compound	symmetry	case	method	surface energy [J/m2]
Lu₂Zr₂O₇(021) slab	#12	-	r2SCAN meta-GGA	1.22
Sc3InN2	P63/mmc	(10-10) surface	r²SCAN+rVV10	1.54